Simulation summary

r2SCAN predicts that CuTi2O2(PO4)2 (space group P21/c) (at 300 K) has a wavenumber below which modes carry 50% of the heat in a polycrystal with 100 nm grains of 87 cm⁻¹ and a wavenumber below which modes carry 90% of the heat in a polycrystal with 100 nm grains of 320 cm⁻¹. r2SCAN+U gives Fe3TeO8 (space group P2) (at 300 K) a wavenumber below which modes carry 50% of the heat in a polycrystal with 100 nm grains of 105 cm⁻¹ and a wavenumber below which modes carry 90% of the heat in a polycrystal with 100 nm grains of 259 cm⁻¹. r2SCAN predicts that RhGaS3 (space group No. 62) (temperature: 600 K) has a wavenumber below which modes carry 50% of the heat in a polycrystal with 100 nm grains of 83 cm⁻¹ and a wavenumber below which modes carry 90% of the heat in a polycrystal with 100 nm grains of 145 cm⁻¹. r2SCAN gives Co3Rb2S4 (space group No. 72) (temperature: 300 K) a wavenumber below which modes carry 50% of the heat in a polycrystal with 100 nm grains of 53 cm⁻¹ and a wavenumber below which modes carry 90% of the heat in a polycrystal with 100 nm grains of 131 cm⁻¹.